Computed values

Compound	Symmetry	Case	Method	Remark	Work function [eV]	expt.
CdO	Fm-3m	(001) face, 7.0 Å thin film	revPBE+D3(BJ)	doubtful	4.58	-
WMoGe2Si2	Cmmm	(010) face, 16.2 Å thin film	DFT-PBE	-	4.32	-
W2Mo5	-	(001)-oriented film, thickness ≈ 10 Å, indexed as {411} in the underlying cubic cell	DFT-PBE	-	3.83	-
C54 TiSi2	-	(010) face, 10.3 Å thin film	DFT-PBEsol	-	4.68	TiSi2 (Fddd): work function 3.95 eV
Ta2NbCN2	Amm2	(010) surface, 18.5 Å film	DFT-PBE	-	4.46	-
NbFeCoSi	F-43m	(110) face, 4.1 Å thin film	DFT-PBEsol	-	4.30	-
Hf2RuNi	P4/mmm	(110) face, 8.9 Å thin film	DFT-PBEsol	-	4.20	-
KIn2Ga2	I4/mmm	(100) surface, 11.5 Å film	DFT-r2SCAN	-	3.61	-